Computed values

hexagonal Al(IO₃)F₂ (No. 173); DFT (r2SCAN); enthalpy of formation -1.9 eV per atom